Calculated properties

[r²SCAN+rVV10] La3GeS6 [Cmc21]: electron effective mass along c = 0.53 m₀, m_e*[010] = 8.7 m₀, electron effective mass along a = 13 m₀
[DFT-r2SCAN] tetragonal Rb2TlZn2F7 [I4/mmm]: electron effective mass in the ab plane = 0.59 m₀, electron effective mass along c = 0.63 m₀
[r²SCAN+rVV10] monoclinic Rb6HBr3F2 [C2/m]: electron mass 4° off the [101] direction = 0.93 m₀, m_e* perpendicular to that axis = 0.99 m₀
[r²SCAN+rVV10] Cs2CdSnSe4 [I-42m]: electron effective mass in the ab plane = 0.53 m₀, electron effective mass along c = 0.28 m₀
[DFT-r2SCAN] LiIO3 [P63]: electron effective mass in the ab plane = 1.2 m₀, electron effective mass along c = 0.90 m₀
[r²SCAN+rVV10] C3H7BaN3O3S3 [P21/c]: m_e*[010] = 2.7 m₀, electron effective mass along a direction 2° from [001] = 3.6 m₀, conduction-band effective mass 2° off the bc-plane normal = 14 m₀
[r²SCAN+U] monoclinic RbWO(P2O7) [P21/c]: electron effective mass m_e* at 16° from a = 6.5 m₀, m_e*[010] = 18 m₀, conduction-band effective mass at 16° from the normal to the (001) plane = 23 m₀
[DFT-r2SCAN] monoclinic Tl3Al13S21 [Cm]: electron mass 15° off the [10−1] direction = 1.5 m₀, m_e*[010] = 1.8 m₀, conduction-band effective mass at 33° from the normal to the (001) plane = 3.0 m₀
[DFT-r2SCAN] rhombohedral AgCoS2 [R3m]: electron effective mass in the ab plane = 0.44 m₀, electron effective mass along c = 0.42 m₀
[DFT-r2SCAN] monazite-type BiPO4 [P21/c]: electron effective mass m_e* at 17° from a = 0.53 m₀, conduction-band effective mass at 17° from the normal to the (001) plane = 0.98 m₀, m_e*[010] = 1.1 m₀
[r²SCAN+rVV10] monoclinic C8H2O4F4·2H2O [P21/c]: electron effective mass along c = 2.3 m₀, m_e*[010] = 35 m₀
[DFT-r2SCAN] jadarite NaLiHSiB3O8: electron effective mass along c = 0.54 m₀, m_e*[010] = 0.64 m₀, electron effective mass perpendicular to the bc plane = 0.67 m₀